LDA gives NaCdP (P63mc) (remark: doubtful: the gap is so narrow that the bands may be crossed or inverted) a calculated E_gap of 0.14 eV.

rev-vdW-DF2 gives ordered In0.25Ga0.75Te (P3m1) ((0001) biaxial strain, ε = -1%) a calculated E_gap of 0.00 eV.

HSE06 predicts that rocksalt CaS (Fm-3m) ((111) biaxial strain, ε = +2.4%) has a calculated E_gap of 3.39 eV. In the lab, unstrained CaS (Fm-3m) shows a band gap of 4.41 eV.

r2SCAN+D3(BJ) gives PbMg3S2Se2 (Cmm2) (on the lattice of CdMg3S2Se2) a calculated E_gap of 1.29 eV.

PBEsol predicts that ordered Sc0.25Al0.75N (P3m1) has a calculated E_gap of 2.96 eV.

PBEsol predicts that the Ni-Cu compound NiCu3 (Cmmm) (at p = 1.5 GPa) has a calculated E_gap of 0.00 eV. Experimentally, Cu0.75Ni0.25 (alloy, Fm-3m) at ambient pressure has a band gap of 0 eV (metallic, no gap).

HSE06@PBE predicts that KCl (potassium chloride) has a calculated E_gap of 6.33 eV. Experimentally, KCl (Fm-3m) has a band gap of 8.4 eV (direct).

PBE gives Al7PAs6 (R3m) (-1.2% uniaxial strain along [0001]) a calculated E_gap of 1.41 eV.

r²SCAN predicts that ordered In0.5Al0.5P0.5Sb0.375As0.125 (R3m) ((0001) biaxial strain, ε = -0.5%) has a calculated E_gap of 0.70 eV.

PW91 predicts that MnCoAsBr (P3m1) (at p = 4 GPa) has a calculated E_gap of 0.00 eV.

LDA predicts that chalcopyrite AgGaS2 has a calculated E_gap of 0.83 eV. In the lab, it shows a band gap of 2.62 eV (298 K).

HSE06@PBE predicts that ordered Ba0.5Sr0.5ZrO3 (P4/mmm) has a calculated E_gap of 5.06 eV.

AM05 gives hexagonal WN (P-6m2) (-0.8% [1-100] uniaxial strain) a calculated E_gap of 0.00 eV.

PBE predicts that a sheet of WO2 has a calculated E_gap of 1.46 eV.

PBE gives TiNiSi4 (titanium nickel silicide) (P2/c) (at p = 2.5 GPa) a calculated E_gap of 0.00 eV.

PBEsol predicts that KLiTa2O6 (Amm2) has a calculated E_gap of 2.44 eV.